Simulation summary

| Crystal | Symmetry | Case | Method | Remark | Result |
|---|---|---|---|---|---|
| NiSi (nickel monosilicide) | Pnma | W solute, chemical potentials bounded by the elemental phases or spontaneous vacancy formation, competing compounds not considered | PBEsol on r2SCAN geometries | not checked against measurements | equilibrium activation energy of diffusion as an interstitial, from its most stable site (Ni-rich) 3.58 eV; equilibrium activation energy of diffusion as an interstitial, from its most stable site (Si-rich) 4.75 eV |
| TaSi₂ (tantalum disilicide) | P6₂22 | Co solute, chemical potentials bounded by the elemental phases or spontaneous vacancy formation, competing compounds not considered | optB86b-vdW on r2SCAN geometries | not checked against measurements | equilibrium activation energy of diffusion as an interstitial, from its most stable site (Ta-rich) 3.45 eV; equilibrium activation energy of diffusion as an interstitial, from its most stable site (Si-rich) 3.10 eV |
| MoSi₂ (molybdenum disilicide) | I4/mmm | Cu solute, chemical potentials bounded by the elemental phases or spontaneous vacancy formation, competing compounds not considered | optB86b-vdW on r2SCAN geometries | not checked against measurements; may not be converged with the cell's size; this route is in doubt | equilibrium activation energy of diffusion as an interstitial, from its most stable site (Mo-rich) 5.52 eV; equilibrium activation energy of diffusion as an interstitial, from its most stable site (Si-rich) 4.83 eV |
| CoSi₂ (cobalt disilicide) | Fm3̄m | Ni solute, chemical potentials bounded by the elemental phases or spontaneous vacancy formation, competing compounds not considered | DFT (r2SCAN) | not checked against measurements | equilibrium activation energy of diffusion as an interstitial, from its most stable site (Co-rich) 3.00 eV; equilibrium activation energy of diffusion as an interstitial, from its most stable site (Si-rich) 3.62 eV |
| Ta2N | P-31m | dissolved Si, rich limits set by the pure elements or spontaneous vacancies, ignoring other compounds | RPBE on r2SCAN geometries | not checked against measurements | equilibrium activation energy of diffusion as an interstitial, from its most stable site (Ta-rich) 4.18 eV; equilibrium activation energy of diffusion as an interstitial, from its most stable site (N-rich) 4.59 eV |